B2GP-PLYP-D3(BJ)//ωB97X-D3(BJ) gives the gas-phase dissociative electron attachment e⁻ + ZrFCl3 → ZrFCl2⁻ + Cl (remark: not checked against measurements; a ground state's spin is unsure) a thermochemical threshold energy at 0 K of 3.72 eV.
ωB97M-V//ωB97X-D3(BJ) gives the gas-phase dissociative ionization e⁻ + SO2I2 → SOI2 + O⁺ + 2 e⁻ (remark: not checked against measurements) a thermochemical threshold energy at 0 K of 17.78 eV.
r2SCAN-D4//ωB97X-D3(BJ) predicts that the gas-phase ion-pair formation e⁻ + SiH2(NHtBu) → SiH2⁻ + NHtBu⁺ (rearranged) + e⁻ (remark: not checked against measurements) has a thermochemical threshold energy at 0 K of 7.03 eV.
B2GP-PLYP-D3(BJ)//ωB97X-D3(BJ) gives the gas-phase dissociative ionization e⁻ + ZrOCl → ZrCl + O⁺ + 2 e⁻ (remark: not checked against measurements; a ground state's spin is unsure) a thermochemical threshold energy at 0 K of 21.72 eV.
r2SCAN-D4//ωB97X-D3(BJ) predicts that the gas-phase dissociative electron attachment e⁻ + NiI(NH2) → Ni(NH2) + I⁻ (remark: not checked against measurements) has a thermochemical threshold energy at 0 K of 0.23 eV.
CCSD(T)//ωB97X-D3(BJ) predicts that the gas-phase ion-pair formation e⁻ + ZrMe(OMe) → Zr(OMe)⁺ + CH3⁻ + e⁻ (remark: not checked against measurements; a ground state's spin is unsure) has a thermochemical threshold energy at 0 K of 8.69 eV.
r2SCAN-D4//ωB97X-D3(BJ) predicts that the gas-phase dissociative ionization e⁻ + c-C3H6 → C3H5 (SMILES [CH]1CC1) + H⁺ + 2 e⁻ (parent molecule: cyclopropane) has a thermochemical threshold energy at 0 K of 17.97 eV.
r2SCAN-D4//ωB97X-D3(BJ) gives the gas-phase dissociative electron attachment e⁻ + MoHF → MoH⁻ + F (remark: not checked against measurements; a ground state's spin is unsure) a thermochemical threshold energy at 0 K of 4.69 eV.
r2SCAN-D4//ωB97X-D3(BJ) gives the Cl⁻ + TiCl3(AsH3)⁺ ion-pair channel of gas-phase TiCl4(AsH3) under electron impact (remark: not checked against measurements) a thermochemical threshold energy at 0 K of 7.29 eV.
ωB97M-V//ωB97X-D3(BJ) gives the gas-phase dissociative electron attachment e⁻ + HfCl3(Me-amd) → HfCl3⁻ + Me-amd (Me-amd: N,N'-dimethylacetamidinato) (remark: not checked against measurements) a thermochemical threshold energy at 0 K of 3.87 eV.
r2SCAN-D4//ωB97X-D3(BJ) gives the gas-phase dissociative electron attachment e⁻ + SnMe2F2 → SnMe2F⁻ + F (remark: not checked against measurements) a thermochemical threshold energy at 0 K of 3.11 eV.
B2GP-PLYP-D3(BJ)//ωB97X-D3(BJ) gives dissociative ionization of gas-phase HfOI2 by electron impact to give HfI2⁺ + O + 2e⁻ (remark: not checked against measurements) a thermochemical threshold energy at 0 K of 14.67 eV.